DFT results

formula; space group; theory; calculated smallest valence-to-conduction band separation at the same k-point [eV]
cesium manganese trichloride; P63/mmc, no. 194; r2SCAN+U; 4.61